Task: estimate the r2SCAN+rVV10//rev-vdW-DF2 result for the reaction Al(C2H5)2(EtCp)* → Al(C2H5)(EtCp)* + C2H5* on Al-terminated Ni2Al3(10-11) (remark: the same calculation in rev-vdW-DF2 missed its lab check).
Answer: energy of the transition state relative to the gas-phase reactant -1.41 eV

Q: What does r2SCAN on a learned potential's geometries give for an extra F atom in amorphous Ru72B28 (mean over cells) (remark: a learned potential made the glass; too high, as those sites weren't relaxed in DFT)?
A: The median energy of its other sites above the most stable is 2.20 eV.

Task: estimate the DFT-HSE06 result for technetium at the aluminum position in 2H-AlN (net spin 0 μB at charge 0 and 1 μB at charge -1, in a metastable form at charge -1) (remark: from an extrapolated curve; such barriers missed their lab check, and real ones can be far lower).
Answer: classical capture barrier from the configuration-coordinate curves (electron capture at charge 0) 0.11 eV

Task: estimate the r2SCAN ΔSCF on HSE06 geometries result for a Si atom (bonded to 3 Si at 2.36 Å and 1 Ge at 2.44 Å; 3.8 Å from the defect's centre; 7.4 Å into the Si0.75Ge0.25 from the Si0.75Ge0.25/SiO2 interface at the channel's upper face) at a Si vacancy (charge -2; 7.3 Å into the Si0.75Ge0.25 from the Si0.75Ge0.25/SiO2 interface at the channel's upper face) in a stack of HfO2/SiO2 on s-Si0.75Ge0.25(001) (pseudomorphic to Si) (remark: atoms' shifts narrowly missed their lab check; one small model of the interface; the alloy is an ordered stand-in; an unsure alignment; the frozen core made Si's shifts 12% too large in test molecules).
Answer: core-level Si 2p binding-energy shift (relative to the same atom without the defect) -0.79 eV

Task: estimate the ωB97M-V with measured sublimation enthalpies and rev-vdW-DF2's formation energy of the solid result for the reaction 1/2 [ScCl3]2(g) + 5/4 SiH3Cl(g) → ScSi(s) + 1/4 SiHCl3(g) + 7/2 HCl(g) (remark: this method missed its lab check).
Answer: reaction enthalpy at 298 K 3.55 eV

Q: What does r2SCAN+rVV10 give for a reconstructed hydroxylated tetragonal SrTiO3(001), SrO-terminated, with OH bridging two Sr and lattice OH, after adsorbing 3.3 HCl per nm² (1.21 nm² cell) (remark: a rebuilt layer, which a real surface needn't reach)?
A: The mean Bader charge before the modification (surface Sr bonded to 1 Cl of the added atoms) is 1.63 e, the mean Bader charge after the modification (surface Sr bonded to 1 Cl of the added atoms) is 1.62 e, the mean length of the intact back bonds to O before the modification (surface Sr bonded to 1 Cl of the added atoms) is 2.614 Å and the mean length of the intact back bonds to O after the modification (surface Sr bonded to 1 Cl of the added atoms) is 2.599 Å.

Task: estimate the TASK result for V_O + H near the interface of a-HfO2 on a-Al2O3 (5.5 Å into the amorphous HfO2 from interface 1) (remark: one site in one model; a metastable level in HSE06; the passivant doesn't stay bonded at the defect; includes a wider rearrangement of the stack; an unsure charge correction; its depth differs with its charge; the same calculation in HSE06 missed its lab check).
Answer: transition level above valence band of amorphous HfO2 (+3/+2) 4.16 eV

Q: What does LAK on r2SCAN geometries give for an O atom (bonded to 1 In and 2 Ga; 2.53 Å from the defect) at an O vacancy (charge +2; the missing O was bonded to 2 Ga and 1 Zn; nearest metals Ga at 2.0 Å, Ga at 2.3 Å, Ga at 2.6 Å, Zn at 2.7 Å and In at 3.4 Å) in amorphous mixed oxide of indium, gallium and zinc in the atomic proportions 1:4:1 (remark: such values missed their lab check; a learned potential made the glass; includes a lasting rearrangement of the glass)?
A: The quadrupole coupling C_Q of ¹⁷O is 4.57 MHz.